Calculated properties

We ran PET-OMat-S (machine-learned potential) on rhombohedral CuCPS in R3m (R3m ordering, 55% unlike pairs) (remark: doubtful: it relaxed to a cell whose proportions differ from the given one's by over 8%) and found that its ΔEf is 0.43 eV per atom. We ran DFT (PBEsol) on hexagonal Cu2Fe3Ho in P6/mmm and found that its theoretical density is 9.259 g/cc, its mean NN distance is 2.494 Å, its a is 4.817 Å, its cell parameter along the c axis is 4.101 Å and its mean distance between the iron site and the 8 closest atoms is 2.443 Å. When tetragonal Ga3Fe in P4_2/mnm (uniaxial [100] strain of +1.5%) is calculated with hybrid DFT (HSE06), the calculated band gap is 0.93 eV. When stannite-type ZnCu2GeSe4 (-1% isotropic strain within the (100) plane) is calculated with hybrid DFT (HSE06), the calculated band gap is 0.87 eV. When unstrained ZnCu2GeSe4 (tetragonal) is measured, the band gap is 1.63 eV. When monoclinic SnAl2ZnN4 in Pm is calculated with HSE06@PBE, the calculated minimum direct energy gap is 2.206 eV. When PdPbI6 in R-3m (+1.5% biaxial strain in the (0001) plane, other dimensions held) is calculated with PET-MAD-S 1.6 (machine-learned potential), the strain energy is 1.326 meV atom⁻¹ and the average in-plane stress (tensile positive) is 0.307 GPa. We ran BEEF-vdW on hexagonal In2CuPd in P-6m2 and found that its calculated band gap is 0.00 eV. We ran LAK on trigonal WV2N3 in P3 (+2% isotropic strain within the (0001) plane) and found that its calculated band gap is 0.00 eV. We ran DFT-LDA on Pu2Pt2Sn in P4/mbm and found that its ΔEf is -0.81 eV per atom. We ran rVV10 on triclinic C16H4I4N4 in P-1 (remark: without LO-TO splitting) and found that its top zone-centre optical mode is 3095 cm⁻¹. When orthorhombic MnCuCs2I5Cl in Fmm2 (ferromagnetic alignment) is calculated with HSEsol, the calculated band gap is 0.75 eV. When orthorhombic Ru3IrDy2Si4 in C222 is calculated with MACE-MPA-0 (machine-learned potential), the mean atomic volume is 16.8 Å^3/atom. We ran PBEsol+SOC on tetragonal Pb2Mn2Ba in I4/mmm and found that its magnetization M is 0.00 μB/atom. We ran PET-MAD-S 1.6 (machine-learned potential) on orthorhombic In2BSbAs2 in Imm2 (+1% [100] uniaxial strain, lateral dimensions fixed) and found that its strain energy is 0.553 meV atom⁻¹ and its uniaxial normal stress (compression negative) is 0.753 GPa. We ran DFT (PBEsol) on tetragonal SmSF in P4/nmm (external pressure of 16 GPa) and found that its volumetric strain is -11.97 %. We ran HSE06+D3 on C9H4ClN3S2 in P21/c and found that its theoretical density is 1.674 g/cc, its mean NN distance is 1.282 Å, its a is 4.619 Å, its cell length b is 20.56 Å, its cell parameter along the c axis is 10.61 Å and its lattice angle β of the conventional cell is 92.44 °. We ran OFR2 on cubic CoFe3N4 in P-43m (+1.5% isotropic strain within the (001) plane) and found that its calculated band gap is 0.00 eV. We ran hybrid DFT (HSE06) on tetragonal Ni2RuInC in P4/mmm (remark: without LO-TO splitting) and found that its top zone-centre optical mode is 526 cm⁻¹. When rhombohedral AlNiLa2O6 in R-3 is calculated with hybrid DFT (HSE06), the electronic DOS in a window of about ±0.2 eV centered on the Fermi energy is 0.210 states/eV per atom, the spin polarization ratio near the Fermi energy is 100 % and the maximum atom-resolved spin moment is 1.200 μ_B. We ran WC on Hf2V3Rh in R-3m and found that its electronic DOS in a window of about ±0.2 eV centered on the Fermi energy is 0.703 states/eV per atom. We ran mBEEF on rhombohedral V2Se3 in R-3c and found that its ΔEf is -0.58 eV per atom. When tetragonal AlRh2YGe in P4/nmm is calculated with hybrid DFT (HSE06), the calculated band gap is 0.00 eV. When tetragonal AlCo2Hf in P4/mmm is calculated with DFT (r2SCAN), the electronic DOS in a window of about ±0.4 eV centered on the Fermi energy is 0.339 states/eV per atom, the spin polarization ratio near the Fermi energy is 57.47 % and the maximum atom-resolved spin moment is 0.841 μ_B. We ran GFN1-xTB (tight binding) on tetragonal CdPb3Se4 in P4/mmm and found that its mean atomic volume is 25.8 Å^3/atom. When trigonal Li2SiF6 in P321 is calculated with DFT (PBEsol), the static dielectric constant ε0 is 6.9. When orthorhombic Ga2CuHf in Cmcm (external pressure of 4 GPa) is calculated with hybrid DFT (HSE06), the electronic DOS in a window of about ±0.2 eV centered on the Fermi energy is 0.348 states/eV per atom. We ran WC on CdHg3ZnSe5 in Imm2 (remark: doubtful: it includes the strain energy of another functional's geometry) and found that its ΔEf is -0.38 eV per atom. We ran DFT (PBEsol) on tetragonal Sn2CrO6 in P4_2/mnm (uniaxial [110] strain of -2.4%) and found that its electronic DOS in a window of about ±0.4 eV centered on the Fermi energy is 0.249 states/eV per atom, its spin polarization ratio near the Fermi energy is 99.96 %, its maximum atom-resolved spin moment is 1.983 μ_B, its strain energy is 7.905 meV atom⁻¹ and its uniaxial normal stress (compression negative) is -9.159 GPa. We ran DFT (PBEsol) on monoclinic Na5HF4 in C2/m (remark: doubtful) and found that its hole eff. mass (directional harmonic avg.) is 2.982 m_e. We ran AM05 on orthorhombic Zn2Cd3Se2Te3 in Imm2 (remark: doubtful: it includes the strain energy of another functional's geometry) and found that its ΔEf is -0.40 eV per atom. When monoclinic SnHf2Se6 in C2/m (constrained to the Hf2TiSe6 lattice) is calculated with hybrid DFT (HSE06), the calculated band gap is 0.82 eV. We ran hybrid DFT (HSE06) on orthorhombic Zn4CdS2Se3 in Imm2 (-3% isotropic strain within the (100) plane) and found that its calculated band gap is 2.31 eV.